crystal & space group & system & functional & remark & calculated band gap [eV] \\
\hline
ZrPtSSe$_{3}$ & Pm & 2D sheet, 3 layers thick & sX-LDA & - & 0.5 \\
AgAsS & Pnma & (001) facet, 14.8 Å thick & HISS & - & 0.0 \\
Mg$_{2}$V$_{3}$O$_{8}$ & C2/m & - & HISS & - & 2.7 \\
SrCaAg & C2/m & (110) surface, 16.1 Å film & DFT-HSE06 & - & 0.0 \\
Ac$_{2}$Cd$_{2}$AsPO$_{2}$ & Imma & - & DFT-HSE06 & - & 1.9 \\
Mg$_{2}$HfO$_{4}$ & C2/m & (100) facet, 15.8 Å thick & HISS+SOC & - & 6.4 \\
PtCu$_{3}$Zn & C2/m & (100) facet, 8.2 Å thick & HSEsol & - & 0.0 \\
Ga$_{3}$Al$_{2}$P$_{4}$Sb & R3m & (11$\bar{2}$0) facet, 3.9 Å thick & DFT-r2SCAN & - & 2.1 \\
Zr$_{4}$SnPN$_{2}$ & P$\bar{6}$m2 & (11$\bar{2}$0) facet, 8.3 Å thick & DFT-HSE06 & - & 0.0 \\
RbSnCl$_{2}$I & P$\bar{1}$ & (110) facet, 13.8 Å thick & HLE16 & - & 3.4 \\
Ti$_{2}$W & I4/mmm & (110) facet, 13.5 Å thick & optB88-vdW & - & 0.0 \\
Pd$_{5}$Sn & R32 & (10$\bar{1}$0) facet, 6.9 Å thick & HSE12s & - & 0.0 \\
CaNi$_{2}$In$_{2}$ & I4/mmm & (100) facet, 8.6 Å thick & HISS & - & 0.0 \\
KC$_{2}$N$_{5}$H$_{4}$O$_{6}$ & P1 & - & HSE06+D3 & - & 4.0 \\
HfPt$_{3}$Pd$_{4}$ & Immm & (010) facet, 8.0 Å thick & DFT-r2SCAN & - & 0.0 \\
Cs$_{2}$ZnCdAs$_{2}$ & P$\bar{4}$m2 & - & DFT-HSE06 & - & 0.6 \\
Pb$_{2}$GeBr$_{6}$ & P$\bar{3}$1m & - & DFT-HSE06 & - & 3.0 \\
Sc$_{2}$SbBi & Pbcm & (100) facet, 8.3 Å thick & HISS & doubtful & 0.4 \\
Ca4PBr5 & C2/m & - & DFT-HSE06 & - & 3.0 \\
VS$_{3}$ & P$\bar{1}$ & - & HSE06+D3(BJ) & - & 1.0 \\
Zr$_{3}$RuRh$_{2}$ & P$\bar{3}$m1 & (10$\bar{1}$0) facet, 15.9 Å thick & DFT-HSE06 & - & 0.0 \\
Hf$_{2}$Au$_{3}$Cu & - & (110) thin film, approx. thickness 7 Å, Hg instead of the outermost Au & DFT-r2SCAN & - & 0.0 \\
Ag4Al3 & R3m & (11-20) surface, 5.8 Å film & DFT-HSE06 & - & 0.0 \\
Cd$_{2}$Si & Fm$\bar{3}$m & - & HSEsol & - & 0.0 \\